DFT results

ZnCoSe$_{2}$ [I$\bar{4}$2d] by r²SCAN+rVV10 → density 5.40 g/cm³, energy above competing phases 23 meV/atom, cohesive energy 3.56 eV/atom